Computed values

| crystal | symmetry | case | functional | remark | result |
|---|---|---|---|---|---|
| α-cristobalite SiO2(101) with 4.9 single silanols per nm² | - | etch step (*O)3Si(OH) + H2O(g) + NH3(g) → (*O)2Si(OH)2 + *OH + NH3(g) (H2O breaking the Si-O back bond, with NH3 as the proton's relay), 1.63 nm² cell | HSE06-D3(BJ)//r2SCAN+rVV10 with a CCSD(T) cluster correction | not checked against measurements | E(slab with both reactants co-adsorbed) − E(slab) − ΣE(isolated molecules) -1.20 eV; ΔE_rxn with reactants and products at infinite separation 0.28 eV; ΔE (separated reactants → adsorbed products) -0.27 eV |
| zinc-blende GaAs | F-43m | C on Ga's site, neutral, 1 unpaired electron, 1e20 defects/cm³ | PBEsol (partly with r2SCAN force constants) + T-matrix and Boltzmann transport | the same calculation in r2SCAN missed its lab check; leaves out scattering by the defect's spin or reorientation; the change in the bonds probably reaches beyond the atoms calculated; from a small supercell, whose images affect the defect strongly | mean inverse phonon lifetime at 0.5 THz from defect-induced force-constant changes alone 0.023 ns⁻¹; mean inverse phonon lifetime at 1 THz from defect-induced force-constant changes alone 0.43 ns⁻¹; mean inverse phonon lifetime at 1.5 THz from defect-induced force-constant changes alone 4.4 ns⁻¹; mean inverse phonon lifetime at 2 THz from defect-induced force-constant changes alone 25 ns⁻¹; mean inverse phonon lifetime at 3 THz from defect-induced force-constant changes alone 49 ns⁻¹; mean inverse phonon lifetime at 4 THz from defect-induced force-constant changes alone 12 ns⁻¹ |
| ruthenium metal (Ru) | P63/mmc, #194 | Ca on Ru's site at the I2 stacking fault on (0001) | DFT-r2SCAN | - | Bader charge on Ca at the site closest to the fault plane 1.18 e; shortest interatomic distance from Ca at the site adjacent to the fault plane (closest site) 2.778 angstrom; Bader charge of Ca far from the fault 1.14 e; distance between Ca and its closest neighboring atom, far from the fault 2.743 angstrom; relaxation volume at a bulk-like site far from the fault plane 8.0 Å3 |
| monoclinic (P21/c) ZrO2 with Ga on 3.12% of the cation sites and Nb on 3.12% of the cation sites | - | stress-free, one quasi-random Zr30GaNbO64 cell | r2SCAN+rVV10 | - | β angle 99.0 degrees; cell volume divided by the number of cation sites 34.84 Å3 |
| gas-phase ion-pair formation e⁻ + ZrCl3(NHMe) → ZrCl3⁻ + NHMe⁺ (rearranged) + e⁻ | - | - | PBE0-D3(BJ)//ωB97X-D3(BJ) | not checked against measurements; a ground state's spin is unsure | thermodynamic threshold (T = 0 K) 8.74 eV |
| the reaction Al(acac)I2* → Al(acac)I* + I* on Al/Sc-terminated Al3Sc(111) | - | acac: acetylacetonate | r2SCAN+rVV10//rev-vdW-DF2 | this method puts whole depositions too far uphill | ΔE_r (each adsorbed species calculated separately) -0.11 eV |
| cyclo[CH(SiCl3)CHCHCHCH] adsorbed on Si-terminated PtSi(011) (axes b < a < c) | - | - | rev-vdW-DF2 | this method missed its lab check on binding energies | harmonic free energy of adsorption at 10 Pa and 200 °C -0.63 eV; harmonic free energy of adsorption at 10 Pa and 300 °C -0.32 eV; harmonic free energy of adsorption at 10 Pa and 400 °C -0.01 eV |
| freestanding (001)-oriented Hf0.5Zr0.5O2 thin film 6 cation layers thick, cut from the ferroelectric orthorhombic Pca2_1 phase | - | polar c axis, alternating Hf and Zr planes, 1 HF adsorbed on each surface per 26 Å² cell, surfaces labeled by the as-cut polarization | r2SCAN+rVV10 | not checked against measurements; the film left that phase as it relaxed, and what it became depends on the search; sensitive to the arrangement of H | vacuum level difference between the polar faces (positive minus negative) 0.00 eV |
| gaseous NbF | - | name: niobium monofluoride | PBE0-D3(BJ)//ωB97X-D3(BJ) | the triplet is spin-contaminated, so the true gap may differ much | ΔE_elec(triplet − quintet) 0.69 eV |
| single gas-phase pair of neutral Be and Ni atoms | - | pair energy minus the sum of the isolated-atom energies, lowest state found | scalar-relativistic LDA | not checked against measurements | interaction energy at a separation of 0.35 Å 632.6 eV; interaction energy at a separation of 0.4 Å 448.2 eV; interaction energy at a separation of 0.45 Å 327.1 eV; interaction energy at a separation of 0.5 Å 242.3 eV; interaction energy at a separation of 0.6 Å 133.7 eV; interaction energy at a separation of 0.7 Å 73.54 eV |
| gaseous SiCl | - | name: chlorosilylidyne radical | r2SCAN-D4//ωB97X-D3(BJ) | not checked against measurements | VIE 7.58 eV; vertical electron affinity (VEA) 1.21 eV; vertical electron detachment energy of the anion 1.52 eV |
| aqueous cleavage of the Ti-N bond of Ti(OOH)(OH)2-NHTi(OH)3 (a cluster model of titanium nitride in peroxide) by HCl | - | reactants plus 3 explicit H2O, preformed etchant complex conc. 1 M, incoming group attaches to the metal first | ωB97M-V/SMD//B3LYP-D4 | this method missed its lab check; includes the metal's uptake of water; the metal may hold too few waters; forms with a further bridge, which can be much lower, were left out | G_rel of the reactant complex (RC) at 25 °C, with the infinitely separated reactants set to zero -17.5 kJ/mol; ΔG_TS1 relative to the sum of the isolated reactants (Ti–Cl bond making, T = 25 °C) 11.4 kJ/mol; free energy at 25 °C of the intermediate with the bond unbroken and a new non-aqua ligand on the metal centre, relative to the isolated reactants -30.3 kJ/mol; Gibbs free energy change ΔG on going from the separated reactants to the second TS (Ti–N scission) at 25 °C 7.5 kJ/mol; Gibbs free energy of the product complex relative to the separated reactants at 25 °C -61.8 kJ/mol |
| oxidation of the Ga–As bond in the GaAs cluster model Ga(OH)2(H2O)-AsH2 by Br2 in aqueous solution | - | with 3 extra water molecules treated explicitly, 1 mol L⁻¹ etchant, oxidation via a multistep mechanism | ωB97M-V/SMD//B3LYP-D4 | this method missed its lab check; the change with temperature is unreliable; rough, as its top isn't a saddle; the metal has fewer neighbors than in many solids, so may react far more easily than its film; the metal may hold too few waters; ωB97M-V's barriers on metals are below measured ones | largest free energy barrier at 80 °C measured from the reactants or any preceding minimum 25.8 kJ/mol; log10 of the pseudo-first-order Eyring rate constant per bond in s⁻¹ at 80 °C and 1 mol/L etchant 9.0 |
| polar orthorhombic (Pca21) HfO2 with La on 6.25% of the cation sites and compensating vacancies on 1.56% of the O sites | - | (001) film at +2% biaxial strain, one quasi-random Hf30La2O63 cell, single domain, axis 1 the long one and 3 along the polarization as counted from fluorite | DFT-PBEsol | not checked against measurements | elastic constant C44 80 GPa; elastic constant C55 56 GPa; elastic constant C66 91 GPa |
| indium(III) phosphide (InP) | F-43m, #216 | under (110)[001] shear, all other stress components relaxed | RPBE | - | true shear stress at a shear strain of 1.4% 0.56 GPa; true shear stress at a shear strain of 3.5% 1.40 GPa; true shear stress at a shear strain of 7% 2.80 GPa; true shear stress at a shear strain of 10.5% 4.17 GPa; true shear stress at a shear strain of 14% 5.53 GPa; true shear stress at a shear strain of 17.5% 6.82 GPa |
| Cu (111), bare | - | reaction AcOH → C2H3O2* + H* (by C-H scission; AcOH = acetic acid), supercell area of 0.88 nm² | optB88-vdW//r2SCAN+rVV10 | not checked against measurements | reaction energy from the separated reactants to the adsorbed products 0.25 eV |
| Pt (111), bare | - | reaction Mo(MeCp)(CO)2(NO) → Mo(MeCp)(CO)(NO)* + CO* (Mo(MeCp)(CO)2(NO) = dicarbonyl(methylcyclopentadienyl)(nitrosyl)molybdenum), 1.07 nm² periodic slab, gas held at 10 Pa | transition-state theory on r2SCAN+rVV10 | this method missed its lab check on sticking probabilities; a lower path may exist; its electronic state is in doubt; with estimated vibrations | Arrhenius activation energy of the surface reaction starting from the adsorbed state at 250 °C 0.18 eV; log10 of the frequency factor for reaction of the adsorbed molecule in s⁻¹ at 250 °C 13.0; log10 of the forward rate constant from the adsorbed state (s⁻¹) at 250 °C 11.2; log10 of the backward rate constant (s⁻¹) at 250 °C 0.5; lg of the reactive collision probability at the surface at 250 °C 0.0 |
| amorphous oxide of In and Zn in the atomic ratio 1:3 | - | Zn atom (bonded to 4 O; 2.41 Å from the defect) at interstitial H (charge +1; as a hydroxyl; nearest metals Zn at 2.3 Å, Zn at 2.4 Å, Zn at 2.5 Å, Zn at 2.6 Å and Zn at 2.7 Å) | DFT-r2SCAN | such values missed their lab check; a learned potential made the glass | nuclear quadrupole coupling constant C_Q of ⁶⁷Zn 21.9 MHz; EFG tensor asymmetry 0.36 |
| amorphous 1:3:6 indium-gallium-zinc oxide | - | Ga atom (neighbours O at 1.82, 1.83, 1.89 and 1.89 Å; nearest metal Zn at 2.89 Å), non-defective cell, melt-quench realization 1 | HSE06 ΔSCF on r2SCAN geometries | not checked against measurements; a learned potential made the glass | Ga 2p core-level binding energy shift relative to the Ga average in the defect-free film -0.01 eV |
| formation of rearranged As(SiH3)⁺ from As(SiH3)2 by electron impact in the gas phase (other products: SiH3 + 2e⁻) | - | - | PBE0-D3(BJ)//ωB97X-D3(BJ) | not checked against measurements | thermodynamic threshold (T = 0 K) 10.94 eV |
| Mo (110), bare | - | reaction [C4H9S]* + Mo(MeCp)(CO)2(NO) → [C4H9S]Mo(MeCp)(CO)(NO)* + CO (Mo(MeCp)(CO)2(NO) = dicarbonyl(methylcyclopentadienyl)(nitrosyl)molybdenum) at a full inhibitor layer of butanethiol (bound by BuSH → C4H9S* + ½ H2; 5.9 per nm²), less one molecule per cell,, 1.54 nm² periodic slab, gas held at 10 Pa | transition-state theory on rev-vdW-DF2//r2SCAN+rVV10 | not checked against measurements; from a constrained structure, not a true saddle; other bonds change too; the top may be a constrained point on the way into the layer; with estimated vibrations | log10 of the net rate per site in s⁻¹ at 150 °C, for this reaction in the absence of competing ones -25.2; log10 of the net rate per site in s⁻¹ at 250 °C, for this reaction in the absence of competing ones -20.8; log10 of the net rate per site in s⁻¹ at 350 °C, for this reaction in the absence of competing ones -17.8 |
| hydroxylated m-ZrO2(-111) surface (4.5 bridging OH/nm²) | - | reaction O-H* + Ru(EtCp)2 → O-Ru(EtCp)* + EtCpH (Ru(EtCp)2 = bis(ethylcyclopentadienyl)ruthenium) at a full inhibitor layer of 3-hexyne (bound by hexyne + H* → C6H11*; 3.0 per nm²), less one molecule per cell,, supercell area of 1.33 nm² | r2SCAN+rVV10 | the reference layer relaxed to a lower form | reacting H···C separation at the transition state 1.10 angstrom; reacting Ru···O separation at the transition state 2.80 angstrom; reacting O···H separation at the transition state 2.01 angstrom; d(Ru–C)_TS, shortest of 5 reacting pairs 2.18 angstrom; longest of 5 reacting Ru–C distances in the TS geometry 2.49 angstrom |
| clean Si(100)-p(2×2) with buckled dimers | - | Cl atom (bonded to Si of the surface) of reacted SiH3Cl (split into SiH3 (on Si) and Cl (on Si)), 0.85 nm⁻² coverage | PBEsol ΔSCF on r2SCAN+rVV10 geometries | not checked against measurements; other products may be lower | Cl 2p3/2 core-electron binding energy shift (ΔCEBE) relative to Cl bound to Si in an isolated SiH3Cl molecule -2.32 eV |
| reaction Ru(C6H6)(chd)* → Ru(cyclo[CH2CHCHCHCHCH])(C6H6)* + H* on Ru/Si-terminated CsCl-type RuSi(110) | - | chd: 1,3-cyclohexadiene | rev-vdW-DF2 | this method missed its lab check | E_TS − E_IS, with the adsorbed reactant as initial state 0.58 eV; saddle-point energy with respect to the gaseous reactant -0.26 eV |
| tetragonal SrTiO3 | I4/mcm | Zr on Ti's site, charge 0, atom: Sr with 12 O at 2.63 to 2.92 Å, 3.4 Å from the defect | DFT-r2SCAN | - | net Bader charge on Sr in the ground state 1.62 e; Bader charge difference Δq of Sr (defective minus pristine crystal) -0.01 e |
| gas-phase dissociative electron attachment e⁻ + SnMe2F2 → SnMe2F⁻ + F | - | - | ωB97M-V//ωB97X-D3(BJ) | not checked against measurements | thermodynamic threshold (T = 0 K) 3.07 eV |
| gas-phase reaction La(NEt2)3 → La(NEt2)2 + NEt2 | - | - | a collision-limit estimate on PBE0-D3(BJ) | not checked against measurements | upper limit of log10 k∞ (k∞ in s⁻¹) at 200 °C -15.1; upper limit of log10 k∞ (k∞ in s⁻¹) at 300 °C -8.9; upper limit of log10 k∞ (k∞ in s⁻¹) at 400 °C -4.6 |
| Nb7P4 | C2/m, #12 | r²SCAN geometry, b < c < a setting | r2SCAN + spin-orbit coupling | - | average Fermi velocity 2.98 ×10⁵ m/s |
| amorphous oxide of In and Zn in the atomic ratio 1:5 | - | Zn atom (neighbours O at 1.90, 2.01, 2.02 and 2.11 Å; nearest metal Zn at 2.79 Å), non-defective cell, melt-quench realization 1 | HSE06 ΔSCF on r2SCAN geometries | not checked against measurements; a learned potential made the glass | Zn 2p core-level binding energy shift relative to the Zn average in the defect-free film 0.27 eV |
| CO(ads) on the mixed Si–Ti termination of C54-TiSi2(131) (unit cell edges a < b < c) | - | - | r2SCAN+rVV10//rev-vdW-DF2 | the same calculation in rev-vdW-DF2 missed its lab check on binding energies | harmonic free energy of adsorption at 10 Pa and 200 °C -0.71 eV; harmonic free energy of adsorption at 10 Pa and 300 °C -0.47 eV; harmonic free energy of adsorption at 10 Pa and 400 °C -0.22 eV |
| gas-phase dissociative ionization e⁻ + BH2(OiPr) → BH2 + OiPr⁺ (rearranged) + 2 e⁻ | - | - | PBE0-D3(BJ)//ωB97X-D3(BJ) | not checked against measurements | thermodynamic threshold (T = 0 K) 11.53 eV |
| the aqueous cleavage of the Si-N bond of Si(NHSiH3)F2-NHSiH3 (a cluster model of silicon nitride) by OH⁻ | - | 3 further explicit waters, etchant at 1 mol/L, associative path | LC-ωPBE-D3(BJ)/SMD//B3LYP-D4 | this method missed its lab check; the change with temperature is unreliable; ωB97M-V's Si-N barriers are far below those from measured etch rates | log10 of the pseudo-first-order Eyring rate constant per bond in s⁻¹ at 80 °C and 1 mol/L etchant 3.6 |